Br-substituted 2H-MoS2 (P63/mmc, 6.25% of the S sublattice, 2.3×10²¹ dopants/cm³) (bulk layered host at its undoped r2SCAN+rVV10 lattice constants, regularly spaced neutral dopants, without spin-orbit effects) was studied in HSE06 on r2SCAN+rVV10 geometries (remark: not checked against measurements), where its energy of the conduction valley at K relative to the band edge (undoped host) equals 0.002 eV.
Nb-substituted 2H-MoS2 (P63/mmc, 12.5% of the Mo sublattice, 2.3×10²¹ dopants/cm³) (bulk layered host at its undoped r2SCAN+rVV10 lattice constants, regularly spaced neutral dopants, without spin-orbit effects) was studied in r2SCAN on r2SCAN+rVV10 geometries (remark: not checked against measurements), where its energy of the conduction valley at K relative to the band edge (undoped host) equals 0.064 eV.
Within LAK on r2SCAN+rVV10 geometries, 2H-phase MoTe2 (P63/mmc) with 2.08% P-for-Te substitution (dopant concentration 5.4×10²⁰ cm⁻³) (bulk layered host at its undoped r2SCAN+rVV10 lattice constants, regularly spaced neutral dopants, without spin-orbit effects) (remark: not checked against measurements; its carriers are neither clearly free nor bound) is found to have an energy of the conduction valley at K relative to the band edge (undoped host) of 0.172 eV, a change on doping in the energy of the conduction valley at K relative to the band edge of -0.039 eV and a depth of the valence valley at K below the valence band edge (undoped host) of 0.025 eV.